Computed values

Q: What does PET-OMat-S (machine-learned potential) give for the (001) surface of RhNi3 [Pmmn] (8.8 Å film)?
A: The specific surface energy is 2.09 J/m2.

Task: estimate the OFR2 result for the (001) surface of VNiGe [Pnma] (7.0 Å film) (remark: doubtful: it includes the strain energy of another functional's geometry).
Answer: specific surface energy 2.15 J/m2

Task: estimate the hybrid DFT (HSE06) result for the (10-11) face of potassium tin fluoride (KSnF3) [R-3, #148] (16.0 Å film).
Answer: specific surface energy 0.23 J/m2

Task: estimate the DFT-PBEsol result for the (100) face of Pt-Pd-Sn compound Pt2Pd2Sn [C2/m, #12] (9.4 Å film).
Answer: specific surface energy 1.61 J/m2